r2SCAN predicts that the AsCo2Mn(112) surface (space group I-4m2) has a WF of 4.27 eV.